Calculated properties

formula; system; method; remark; Fermi level above the valence band edge [eV]; rise of the absorption edge [eV]; optical effective mass of the electrons [m_e]; unscreened plasma energy [eV]
ZnO:H (P6_3mc, N_H = 8.8×10²⁰ cm⁻³, substitutional on 2.08% of the O sublattice); periodic impurity array (q = 0), undoped r2SCAN latt. params., site sym. 3m, w/o SOC; HSE06 on r2SCAN geometries; "this method missed its lab check; another form is close in energy, and other methods may prefer it"; 3.480; 1.090; 0.454; 1.64